Computed values

PBE+D3(BJ) run on In3GaSe2S2 in P3m1, I substituting for S (site 1 of 2), 25% I finished: computed gap between filled and empty levels = 0.000 eV
r²SCAN+rVV10 run on CaO2Sr in P-6m2 (remark: doubtful: it includes the strain energy of another functional's geometry) finished: formation energy = -3.05 eV per atom
HSE run on O6RuSnSr2 in I4/m (remark: not the ground state) finished: net magnetic moment = 0.20 μB per atom
r²SCAN run on AgLi3 in Fm-3m, neutral lithium-on-silver antisite defect (LiAg), periodic cell with 32 atoms finished: density of states within about 0.4 eV of the Fermi level = 0.356 states/eV per atom
PET-OMAD-S (machine-learned potential) run on In2PSb in P3m1 (remark: without LO-TO splitting) finished: highest zone-center phonon frequency = 289 cm⁻¹
LDA run on (100)-oriented Al4CuPt surface in I422, 12.1 Å slab finished: mean distance to the nearest neighbour = 2.489 Å, distance between the film's outermost nuclei = 10.70 Å, shortest distance between two atoms = 2.449 Å
PBE+D3 run on GaInS2 in P-3m1, two-dimensional crystal, number of layers: 1 (remark: doubtful) finished: electron affinity = 4.15 eV
r²SCAN run on SiGe in Cm, neutral Si interstitial, 36-atom cell, Ge-rich (remark: doubtful: it includes the strain energy of another functional's geometry) finished: formation energy = 4.40 eV
PET-OMat-S (machine-learned potential) run on Li4SSe in R-3m finished: lowest optical phonon at the zone centre (negative if imaginary) = 107.2 cm⁻¹
GGA-PBE run on (100)-oriented AgAuCu2Sn2 surface in I4mm, 4.2 Å slab finished: work function = 4.23 eV
GGA-PBE run on AgK3O8Se2 in P-3m1 finished: mean electron effective mass = 0.50 electron masses
Stillinger-Weber (force field) run on CdHgS2 in P3m1 finished: volume = 25.0 Å³ per atom